| formula | space group | case | method | result |
|---|---|---|---|---|
| CeCo3B2 | P6/mmm | neutral Co-on-B antisite, 36-atom cell | N12 | density of states within about 0.4 eV of the Fermi level 0.967 states/eV per atom |
| AgAuSc(110) slab | No. 123 | thickness t = 5.0 Å | PBEsol | theoretical band gap 0.00 eV |